Calculated properties

otherwise Cl-passivated Si(001)-(2×1) surface, band of the Si-H stretch of SiH bonded to three Si (one mode per cell) at the reacting site after the step H2Se(g) → SeH* + H* (at the two atoms of one dimer (bare Si and bare Si)), cell area 2.4 nm²
functional: PBEsol
remark: not checked against measurements; the product may have lower forms
IR intensity per cell with the field normal to the surface: 1.6 km/mol